Simulation summary

Task: estimate the PBEsol result for rhombohedral MoNbCN [R3m] (under 10 GPa pressure).
Answer: minimum optical phonon frequency ω_min at the Γ point (imaginary modes negative) 166.1 1/cm

Q: What does PBEsol give for NaNbSe3 [R-3]?
A: The minimum optical phonon frequency ω_min at the Γ point (imaginary modes negative) is 44.56 1/cm.

Task: estimate the PBEsol result for monoclinic InScK2O4 [P2/m].
Answer: minimum optical phonon frequency ω_min at the Γ point (imaginary modes negative) 111.2 1/cm, orientationally averaged electronic relative permittivity ε_r,∞ 3.940 and zero-frequency electronic refractive index (directional average) 1.985

Task: estimate the HSE06 result for orthorhombic CuAgLi [Imm2].
Answer: minimum optical phonon frequency ω_min at the Γ point (imaginary modes negative) 98.52 1/cm

Q: What does PET-MAD-S 1.6 (machine-learned potential) give for ZrAl3-type InPd3 [I4/mmm] (-2% (100) biaxial strain)?
A: The minimum optical phonon frequency ω_min at the Γ point (imaginary modes negative) is 91.59 1/cm.

Q: What does PET-OMAD-S (machine-learned potential) give for AlScIn2N4 [Cm]?
A: The minimum optical phonon frequency ω_min at the Γ point (imaginary modes negative) is 135.6 1/cm.

Task: estimate the CAM-B3LYP result for Cd3Zn3S2Te4 [P3m1].
Answer: minimum optical phonon frequency ω_min at the Γ point (imaginary modes negative) 24.82 1/cm

Q: What does EAM (force field) give for monoclinic Au2Pt [C2/m] ([100] axis strained uniaxially by -2.4%)?
A: The minimum optical phonon frequency ω_min at the Γ point (imaginary modes negative) is 65.72 1/cm.

Task: estimate the r²SCAN result for tetragonal ZrSnSe4 [I-4].
Answer: minimum optical phonon frequency ω_min at the Γ point (imaginary modes negative) 43.85 1/cm, κ_l,avg (300 K) 0.665 W/(m·K), lattice contribution to the thermal conductivity normal to the c axis at room temperature 0.573 W/(m·K), c-axis phonon thermal conductivity κ_ph at room temperature 0.849 W/(m·K) and average κ_L at room temperature (isotopically pure) 0.669 W/(m·K)

Task: estimate the r²SCAN result for tetragonal SnMgCuAgTe4 [I-4] ([001] axis strained uniaxially by -1%).
Answer: minimum optical phonon frequency ω_min at the Γ point (imaginary modes negative) 37.47 1/cm

Task: estimate the PBEsol result for tetragonal GaZn2YMg [I-4m2].
Answer: minimum optical phonon frequency ω_min at the Γ point (imaginary modes negative) 98.88 1/cm

Task: estimate the r²SCAN result for MgZnS2 [Pmc21].
Answer: minimum optical phonon frequency ω_min at the Γ point (imaginary modes negative) 67.56 1/cm, orientationally averaged electronic relative permittivity ε_r,∞ 4.498 and zero-frequency electronic refractive index (directional average) 2.121